[LDA (VWN)] NbCu2Al (No. 194): average DOS within approximately ±0.2 eV of the Fermi level = 0.327 states/eV per atom